formula  symmetry  functional  B<sub>0</sub> [GPa]
KCsF<sub>2</sub>  P4/mmm, no. 123  DFT-PBE  24